Simulation summary

amorphous Si₃N₄ film surface with NH₂ and NH site densities of 4.3 and 4.3 nm⁻², respectively, H2O adsorbed on a full inhibitor layer of methanesulfonic acid (bound by MeSO3H + NH2* → CH3SO3* + NH3; 3.4 per nm²), slab cell with a surface area of 1.16 nm²; transition-state theory on HSE06-D3(BJ)//r²SCAN+rVV10 (remark: r2SCAN+rVV10 missed its lab check on layers' densities and losses; one patch of a glass that a learned potential made; the slab has a lower form); Arrhenius activation energy of molecular desorption (250 °C): 0.45 eV; log10 of the rate constant of molecular desorption in s⁻¹ (150 °C): 10.2; log10 of the rate constant of molecular desorption in s⁻¹ (250 °C): 11.2; log10 of the rate constant of molecular desorption in s⁻¹ (350 °C): 11.9; log10 of the rate constant of molecular desorption in s⁻¹ (450 °C): 12.4
amorphous SiO2 with 4.1 OH per nm², bis(ethylcyclopentadienyl)ruthenium adsorbed on a full inhibitor layer of HCOOH (bound by HCOOH + OH* → CHO2* + H2O; 4.1 per nm²), 1.45 nm² cell; transition-state theory on ωB97M-V//r²SCAN+rVV10 (remark: not checked against measurements; one patch of a glass that a learned potential made; the slab has a lower form; with estimated vibrations); Arrhenius activation energy of molecular desorption (250 °C): 0.83 eV; log10 of the rate constant of molecular desorption in s⁻¹ (150 °C): 8.3; log10 of the rate constant of molecular desorption in s⁻¹ (250 °C): 10.2; log10 of the rate constant of molecular desorption in s⁻¹ (350 °C): 11.5
bare Ru(0001), MoCl5 adsorbed on a full inhibitor layer of acetic acid (bound by AcOH → C2H3O2* + ½ H2; 7.6 per nm²), 1.57 nm² cell; transition-state theory on optB88-vdW//r²SCAN+rVV10 (remark: not checked against measurements; each molecule is taken to wait as the bound ion; the adsorbed precursor is ionized, so this holds only at about one per cell; with estimated vibrations); Arrhenius activation energy of molecular desorption (400 °C): 1.41 eV; log10 of the rate constant of molecular desorption in s⁻¹ (250 °C): 3.2; log10 of the rate constant of molecular desorption in s⁻¹ (400 °C): 6.3; log10 of the rate constant of molecular desorption in s⁻¹ (550 °C): 8.2
W(110) (clean surface), iodoethane adsorbed, slab cell with a surface area of 1.13 nm²; transition-state theory on optB88-vdW//r²SCAN+rVV10 (remark: not checked against measurements); Arrhenius activation energy of molecular desorption (250 °C): 1.22 eV; log10 of the rate constant of molecular desorption in s⁻¹ (150 °C): 1.8; log10 of the rate constant of molecular desorption in s⁻¹ (250 °C): 4.6; log10 of the rate constant of molecular desorption in s⁻¹ (350 °C): 6.5; log10 of the rate constant of molecular desorption in s⁻¹ (450 °C): 7.8
amorphous Al₂O₃ film surface with an areal OH density of 7.2/nm², MoCl5 adsorbed on a full inhibitor layer of CF3C2H4SH (bound by CF3C2H4SH + OH* → C3H4SF3* + H2O; 2.7 per nm²), slab cell with a surface area of 1.11 nm²; transition-state theory on HSE06-D3(BJ)//r²SCAN+rVV10 (remark: not checked against measurements; one patch of a glass that a learned potential made; the slab has a lower form; with estimated vibrations); Arrhenius activation energy of molecular desorption (400 °C): 1.85 eV; log10 of the rate constant of molecular desorption in s⁻¹ (250 °C): 1.6; log10 of the rate constant of molecular desorption in s⁻¹ (400 °C): 5.6; log10 of the rate constant of molecular desorption in s⁻¹ (550 °C): 8.1
amorphous HfO2 with 6.7 OH per nm², HfCl4 adsorbed on a full inhibitor layer of butylamine (bound by BuNH2 + OH* → C4H10N* + H2O; 4.2 per nm²), less one molecule per cell,, 1.19 nm² cell; transition-state theory on ωB97M-V//r²SCAN+rVV10 (remark: not checked against measurements; one patch of a glass that a learned potential made; with estimated vibrations); Arrhenius activation energy of molecular desorption (250 °C): 2.21 eV; log10 of the rate constant of molecular desorption in s⁻¹ (150 °C): -9.2; log10 of the rate constant of molecular desorption in s⁻¹ (250 °C): -4.2; log10 of the rate constant of molecular desorption in s⁻¹ (350 °C): -0.8